Crystal & Case & Functional & Remark & Reaction threshold energy from thermochemistry at 0 K [eV] \\
\hline
the gas-phase dissociative electron attachment e⁻ + BHBr → BH + Br⁻ & - & r2SCAN-D4//ωB97X-D3(BJ) & not checked against measurements & 0.89 \\
gas-phase dissociative electron attachment e⁻ + MoO2Cl(OMe) → MoO2(OMe) + Cl⁻ & - & CCSD(T)//ωB97X-D3(BJ) & not checked against measurements; some of this molecule's thresholds have a large triples correction & 0.77 \\
the gas-phase dissociative electron attachment e⁻ + SnCl3(NEtMe) → SnCl2(NEtMe)⁻ + Cl & - & ωB97M-V//ωB97X-D3(BJ) & not checked against measurements & 0.22 \\
the gas-phase ion-pair formation e⁻ + MgCl(OSiMe3) → Mg(OSiMe3)⁺ (rearranged) + Cl⁻ + e⁻ & - & B2GP-PLYP-D3(BJ)//ωB97X-D3(BJ) & not checked against measurements & 8.29 \\
gas-phase dissociative electron attachment e⁻ + WCl5(PMe3) → WCl4(PMe3) + Cl⁻ & - & PBE0-D3(BJ)//ωB97X-D3(BJ) & not checked against measurements & -0.82 \\
gas-phase dissociative ionization e⁻ + W(iPr)F5 → WF5 + iPr⁺ + 2 e⁻ & - & r2SCAN-D4//ωB97X-D3(BJ) & not checked against measurements & 9.40 \\
gas-phase dissociative ionization e⁻ + Mo(cod) → Mo + cod⁺ + 2 e⁻ & cod: 1,5-cyclooctadiene & ωB97M-V//ωB97X-D3(BJ) & not checked against measurements & 10.10 \\
gas-phase ion-pair formation e⁻ + Sb(SiMe3)2 → Sb(SiMe3)⁻ + SiMe3⁺ + e⁻ & - & CCSD(T)//ωB97X-D3(BJ) & not checked against measurements & 7.22 \\